Task: estimate the r²SCAN+rVV10 result for tBuOH adsorbed on bare Ru(0001) (undissociated, 0.99 molecules/nm²).
Answer: shortest adsorbate–surface O–Ru distance 2.24 angstrom, maximum change in C–O bond length upon adsorption 0.035 angstrom and largest change in d(C–C) from the free to the adsorbed molecule -0.012 angstrom